First-principles data

DD-PBE0 on HSE06 geometries gives the chlorine-titanium pair (Cl$_{C}$–Ti$_{Si}$) in 4H-carborundum (4H polytype, charge 0, spin 1/2, on the quasi-cubic site of C and the quasi-cubic site of Si, about Cs symmetry, nucleus: Cl with 2 Si at 2.22 to 2.24 Å and 1 Ti at 2.41 Å, part of the defect, 2.41 Å from the atom with the most spin) (remark: the ground state is unsure) an eQV_zz/h for ³⁵Cl of 19.8 MHz and a spin density integrated over the atom's Voronoi cell of 0.030 electrons.